Simulation summary

Within transition-state theory on r2SCAN-D4//PBE0-D3(BJ), the gas-phase reaction SiMe(OMe)3 + HF → SiMeF(OMe)2 + MeOH (remark: not checked against measurements; the barrier from the reactants' complex may be much higher) is found to have a log10(k′/s⁻¹), with k′ the pseudo-first-order rate constant at 100 Pa co-reactant and 200 °C of -3.0, a log10(k′/s⁻¹), with k′ the pseudo-first-order rate constant at 100 Pa co-reactant and 300 °C of -2.1 and a log10(k′/s⁻¹), with k′ the pseudo-first-order rate constant at 100 Pa co-reactant and 400 °C of -1.4. Within transition-state theory on PBE0-D3(BJ), the gas-phase reaction FeCp2 + H2O → FeCp(OH) + CpH (remark: not checked against measurements; the products need a change of spin; the barrier from the reactants' complex may be much higher) is found to have a log10(k′/s⁻¹), with k′ the pseudo-first-order rate constant at 100 Pa co-reactant and 200 °C of -15.7, a log10(k′/s⁻¹), with k′ the pseudo-first-order rate constant at 100 Pa co-reactant and 300 °C of -12.2 and a log10(k′/s⁻¹), with k′ the pseudo-first-order rate constant at 100 Pa co-reactant and 400 °C of -9.7. the gas-phase reaction SiH3(NsBu2) + NH3 → SiH2(NH2)(NsBu2) + H2 was studied in transition-state theory on CCSD(T)//PBE0-D3(BJ) (remark: not checked against measurements; the barrier from the reactants' complex may be much higher), where its log10(k′/s⁻¹), with k′ the pseudo-first-order rate constant at 100 Pa co-reactant and 200 °C equals -16.2, its log10(k′/s⁻¹), with k′ the pseudo-first-order rate constant at 100 Pa co-reactant and 300 °C equals -13.1 and its log10(k′/s⁻¹), with k′ the pseudo-first-order rate constant at 100 Pa co-reactant and 400 °C equals -10.9. the gas-phase reaction W(NMe2)6 + H2O → W(NMe2)5(OH) + HNMe2 was studied in transition-state theory on PBE0-D3(BJ) (remark: not checked against measurements; the barrier from the reactants' complex may be much higher), where its log10(k′/s⁻¹), with k′ the pseudo-first-order rate constant at 100 Pa co-reactant and 200 °C equals -20.1, its log10(k′/s⁻¹), with k′ the pseudo-first-order rate constant at 100 Pa co-reactant and 300 °C equals -16.2 and its log10(k′/s⁻¹), with k′ the pseudo-first-order rate constant at 100 Pa co-reactant and 400 °C equals -13.5. the gas-phase reaction Si(NMe2)4 + H2O → Si(NMe2)3(OH) + HNMe2 was studied in transition-state theory on r2SCAN-D4//PBE0-D3(BJ) (remark: not checked against measurements; the barrier from the reactants' complex may be much higher), where its log10(k′/s⁻¹), with k′ the pseudo-first-order rate constant at 100 Pa co-reactant and 200 °C equals -8.2, its log10(k′/s⁻¹), with k′ the pseudo-first-order rate constant at 100 Pa co-reactant and 300 °C equals -6.4 and its log10(k′/s⁻¹), with k′ the pseudo-first-order rate constant at 100 Pa co-reactant and 400 °C equals -5.1. the gas-phase reaction Zn(iPr)2 + NH3 → Zn(iPr)(NH2) + C3H8 was studied in transition-state theory on r2SCAN-D4//PBE0-D3(BJ) (remark: not checked against measurements; the barrier from the reactants' complex may be much higher), where its log10(k′/s⁻¹), with k′ the pseudo-first-order rate constant at 100 Pa co-reactant and 200 °C equals -8.3, its log10(k′/s⁻¹), with k′ the pseudo-first-order rate constant at 100 Pa co-reactant and 300 °C equals -6.4 and its log10(k′/s⁻¹), with k′ the pseudo-first-order rate constant at 100 Pa co-reactant and 400 °C equals -5.0. Within transition-state theory on CCSD(T)//PBE0-D3(BJ), the gas-phase reaction SiMe3(NMe2) + NH3 → SiMe3(NH2) + HNMe2 (remark: not checked against measurements; the barrier from the reactants' complex may be much higher) is found to have a log10(k′/s⁻¹), with k′ the pseudo-first-order rate constant at 100 Pa co-reactant and 200 °C of -13.6, a log10(k′/s⁻¹), with k′ the pseudo-first-order rate constant at 100 Pa co-reactant and 300 °C of -10.9 and a log10(k′/s⁻¹), with k′ the pseudo-first-order rate constant at 100 Pa co-reactant and 400 °C of -9.0. the gas-phase reaction Ru(EtCp)(dmpd) + HF → Ru(EtCp)F + Hdmpd (dmpd: 2,4-dimethylpentadienyl) was studied in transition-state theory on PBE0-D3(BJ) (remark: not checked against measurements; the saddle lies below the separated products; the barrier from the reactants' complex may be much higher), where its log10(k′/s⁻¹), with k′ the pseudo-first-order rate constant at 100 Pa co-reactant and 200 °C equals -7.4, its log10(k′/s⁻¹), with k′ the pseudo-first-order rate constant at 100 Pa co-reactant and 300 °C equals -4.2 and its log10(k′/s⁻¹), with k′ the pseudo-first-order rate constant at 100 Pa co-reactant and 400 °C equals -2.6.